Computed values

Calculations on a Ga atom (bonded to 4 O; 2.86 Å from the defect) at an O vacancy holding two H (charge 0; as two H on metals; the missing O was bonded to 3 Ga; nearest metals Ga at 1.7 Å, Ga at 1.9 Å, Ga at 2.1 Å, Ga at 2.9 Å and Ga at 3.2 Å) in a-Ga2O3 with LAK on r2SCAN geometries (remark: such values missed their lab check; a learned potential made the glass) yield a ⁷¹Ga NMR quadrupolar coupling parameter C_Q of 25.6 MHz.
With LAK on r2SCAN geometries, we obtain for a Ga atom (bonded to 4 O; 3.32 Å from the defect) at interstitial H (charge +1; as a hydroxyl; nearest metals Ga at 2.4 Å, Zn at 2.4 Å, Ga at 2.6 Å, Ga at 3.1 Å and Ga at 3.2 Å) in gallium zinc oxide (amorphous, 5 Ga per 1 Zn) (remark: such values missed their lab check; a learned potential made the glass) a ⁷¹Ga NMR quadrupolar coupling parameter C_Q of -17.6 MHz.
With r2SCAN with semicore states, we obtain for a Ga atom (bonded to 4 O at 1.85 to 1.89 Å) in amorphous In-Ga-Zn oxide (In:Ga:Zn = 1:2:1) (defect-free, quenched sample 2) (remark: such values missed their lab check; a learned potential made the glass) a ⁷¹Ga NMR quadrupolar coupling parameter C_Q of 15.4 MHz.
Calculations on a Ga atom (bonded to 4 O; 3.80 Å from the defect) at an O vacancy holding two H (charge 0; as two H on metals; the missing O was bonded to 1 In, 1 Ga and 2 Zn; nearest metals Zn at 1.9 Å, Ga at 1.9 Å, Zn at 2.2 Å, In at 2.8 Å and Ga at 3.4 Å) in amorphous In-Ga-Zn oxide (In:Ga:Zn = 3:1:2) with DFT (r2SCAN) (remark: such values missed their lab check; a learned potential made the glass) yield a ⁷¹Ga NMR quadrupolar coupling parameter C_Q of 11.1 MHz and a quadrupole asymmetry parameter η of 0.56.
Calculations on a Ga atom (bonded to 5 O; 3.30 Å from the defect) at interstitial H (charge -1; as a hydroxyl; nearest metals Zn at 2.5 Å, Ga at 2.6 Å, In at 2.8 Å, In at 2.9 Å and In at 3.0 Å) in amorphous multicomponent oxide with In, Ga and Zn cations in a mole ratio of 2:3:1 with HSE06 on r2SCAN geometries (remark: such values missed their lab check; a learned potential made the glass; metals trap two of the electrons, and in HSE06 such forms are almost never as stable as charge +1; includes a lasting rearrangement of the glass) yield a ⁷¹Ga NMR quadrupolar coupling parameter C_Q of 17.7 MHz.
With DFT (r2SCAN), we obtain for a Ga atom (with a share of the trapped electrons; neighbours O at 1.91, 1.92 and 1.92 Å; nearest metal Zn at 2.51 Å; 1.6 Å from the defect) at an O vacancy (charge 0; the missing O was bonded to 1 Ga and 3 Zn; nearest metals Ga at 1.6 Å, Zn at 1.7 Å, Zn at 2.5 Å, Zn at 2.6 Å and Zn at 3.7 Å) in reduced-density amorphous InGaZnO4 (ρ = 5.24 g cm⁻³) (remark: such values missed their lab check; a learned potential made the glass) a ⁷¹Ga NMR quadrupolar coupling parameter C_Q of -24.9 MHz and a quadrupole asymmetry parameter η of 0.57.
Calculations on a Ga atom (neighbours O at 1.86, 1.89, 1.89 and 1.93 Å; H at 1.82 Å; nearest metal Zn at 2.87 Å; 1.82 Å from the defect) at an O vacancy holding two H (charge +2; as one H on metal and a hydroxyl; the missing O was bonded to 1 In and 3 Zn; nearest metals Zn at 1.7 Å, Zn at 2.2 Å, Zn at 2.2 Å, In at 2.5 Å and Zn at 3.0 Å) in amorphous multicomponent oxide with In, Ga and Zn cations in a mole ratio of 2:1:3 with DFT (r2SCAN) (remark: such values missed their lab check; a learned potential made the glass) yield a ⁷¹Ga NMR quadrupolar coupling parameter C_Q of -9.5 MHz and a quadrupole asymmetry parameter η of 0.44.
Calculations on a Ga atom (bonded to 4 O; 3.76 Å from the defect) at an O vacancy (charge +2; the missing O was bonded to 1 In and 2 Ga; nearest metals In at 1.9 Å, Ga at 2.0 Å, Ga at 2.1 Å, In at 3.3 Å and In at 3.4 Å) in indium gallium oxide (amorphous, 1 In per 2 Ga) with HSE06 on r2SCAN geometries (remark: such values missed their lab check; a learned potential made the glass; includes a lasting rearrangement of the glass) yield a ⁷¹Ga NMR quadrupolar coupling parameter C_Q of -20.8 MHz.